First-principles data

Calculations on lithium on the aluminum site (Li_{Al}) in MgAl₂O₄ spinel (Fd3̄m) (at the chemical-potential limit giving the lowest formation energy, Δμ(Li) = -2.9 eV, Δμ(Al) = -6.77 eV (elemental references)) with r2SCAN with HSE06 band edges + a polaron self-interaction correction (remark: not checked against measurements) yield a defect formation energy at the valence band maximum (q = -1) of 5.10 eV.

With RPBE ΔSCF on r2SCAN+rVV10 geometries, we obtain for a C atom (bonded to 3 H and C; 6.6 Å above the adsorbate-free surface's top heavy atom) of intact adsorbed Si(OEt)4 on clean Cu(111) (adsorbed at an areal density of 0.67/nm²) (remark: not checked against measurements; a charge-transfer final state, so the main line may lie higher) a core-level C 1s binding-energy shift (relative to C bonded to 3 H and C in gaseous Si(OEt)4, after adding the adsorbate-free surface's work function) of 0.60 eV.

Calculations on the reaction Rh(acac)(cod)* → Rh(cyclo[CH2CH2CHCHCH2CHCHCH])(acac)* + H* on Rh(211) precovered with 5.6 Al per nm² (1.78 nm² cell, acac: acetylacetonate, cod: 1,5-cyclooctadiene) with harmonic transition-state theory on optB88-vdW//rev-vdW-DF2 (remark: the same calculation in rev-vdW-DF2 missed its lab check on clean surfaces' barriers; it may split as it lands; may be too fast, as any rise to the separated fragments isn't counted) yield a log10 of the forward rate coefficient in s⁻¹ at 200 °C of -2.1, a log10 of the forward rate coefficient in s⁻¹ at 300 °C of 0.4 and a log10 of the forward rate coefficient in s⁻¹ at 400 °C of 2.1.

Calculations on a complex of one oxygen vacancy and 2 fluorine atoms near the interface of orthorhombic-phase HfO₂(100) on amorphous SiO₂ (0.3 Å beyond interface 1, inside orthorhombic HfO₂) with r²SCAN (remark: one site in one model; not checked against measurements) yield a total binding energy with respect to 2 isolated F atoms (positive = stable), with the charge state held at +2 of 6.27 eV, a total binding energy with respect to 2 isolated F atoms (positive = stable), with the charge state held at 0 of 10.94 eV, a binding energy (positive if bound) relative to 2 free F atoms (Fermi level at the VBM of orthorhombic HfO2) of 6.27 eV, a binding energy (positive if bound) relative to 2 free F atoms (Fermi level at mid-gap of orthorhombic HfO2) of 9.94 eV and a binding energy (positive if bound) relative to 2 free F atoms (Fermi level at the CBM of orthorhombic HfO2) of 9.69 eV.

With transition-state theory on HSE06-D3(BJ)//r2SCAN+rVV10, we obtain for the reaction H2Se(g) → SeH* + H* (dissociative adsorption; SeH goes to the Ga atom and H to the Sb atom) at two bonded surface atoms (bare Ga and bare Sb) on GaSb(110) clean surface (slab model with a 1.58 nm² lateral cell) (remark: r2SCAN+rVV10 missed its lab check on barriers) a log10 of the gas-surface reaction rate in s⁻¹ per free site at a reactant gas pressure of 1 Torr and 400 °C of 2.6, a log10 of the gas-surface reaction rate in s⁻¹ per free site at a reactant gas pressure of 1 Torr and 550 °C of 2.6, a log10 of the gas-surface reaction rate in s⁻¹ per free site at a reactant gas pressure of 1 Torr and 700 °C of 2.6, a log₁₀ of the first-order rate constant for reaction from the adsorbed state, in s⁻¹, at 400 °C of 6.4, a log₁₀ of the first-order rate constant for reaction from the adsorbed state, in s⁻¹, at 550 °C of 7.6 and a log₁₀ of the first-order rate constant for reaction from the adsorbed state, in s⁻¹, at 700 °C of 8.5.

Calculations on Si₃H₈(ads) → SiH₃SiHSiH₃(ads) + H(ads) on TaSi₂(101̄2) (Si termination, Br precoverage 7.9 nm⁻²) (slab area 1.53 × 10⁻¹⁴ cm² per cell) with harmonic transition-state theory on r2SCAN+rVV10//rev-vdW-DF2 (remark: the same calculation in rev-vdW-DF2 missed its lab check on clean surfaces' barriers; the layer has a lower arrangement that the search missed; the surface itself rearranges; the layer rearranges into a higher form than its reference, and a lower one may exist; may include a further rebuilding of the surface; only an estimate, as no saddle converged) yield a common logarithm of the reaction probability per surface collision from the gas phase at 300 °C, layer blocking not included of -17.1.

With HSE06, we obtain for Si on B's site next to a vacancy of N in BN (F-43m) (charge -1, spin 1/2, about C1 symmetry, nucleus: N with 4 B at 1.55 to 1.58 Å, 1.55 Å from the atom with the most spin) an a_iso(¹⁴N) of 10.9 MHz, a nitrogen-14 anisotropic hyperfine parameter (A∥ − a)/2 of 2.25 MHz, a net spin within the atom's Voronoi cell of 0.036 electrons, a net s-electron spin within the atom's projector augmented-wave sphere of 0.004 electrons and an atomic p spin population ρp (PAW sphere) of 0.020 electrons.

With HSE06 at r2SCAN's lattice, we obtain for Al on Y's site next to interstitial O in cubic Y2O3 (Ia-3) (charge 0, C1 symmetry, local vibrational mode: the 2nd highest of 2, mainly a stretch of O-Al) (remark: its lab check passed, but had no case like this; may lie within the host's longitudinal optical band) a harmonic vibrational wavenumber of 647 cm⁻¹.